Simulation summary

HSE06 predicts that Cu substituting for Fe in Be12Fe [I4/mmm] (1 in 4) has a density of electronic states g(E) within roughly 0.4 eV on either side of the Fermi level of 0.125 states/eV per atom.
r²SCAN gives rhombohedral Mn2Fe2Co(10-11) surface [R-3m, no. 166] (8.4-Å-thick slab) (remark: doubtful: the cell isn't fully relaxed) a surface energy per unit area of -0.25 J/m².
r²SCAN gives the (110) surface of InAl5 [P4/mmm] (10.4 Å film) a vacuum work function of 4.22 eV.
r²SCAN predicts that the neutral V_Cd defect (next to 1 Se and 3 Te) in trigonal ordered CdSe0.5Te0.5 [P3m1, no. 156] (36-atom supercell, referenced to the pure elements) has a formation energy E_f of 2.85 eV.